Calculated properties

- Si3N4 (space group #176), β-Si3N4-type phase, under negative hydrostatic pressure: r²SCAN d(Si–N) of the most stretched bond at mean linear strain ε = 10% 1.912 Å, d(Si–N) of the most stretched bond at mean linear strain ε = 12% 1.954 Å, d(Si–N) of the most stretched bond at mean linear strain ε = 13% 2.011 Å, d(Si–N) of the most stretched bond at mean linear strain ε = 13.5% 2.052 Å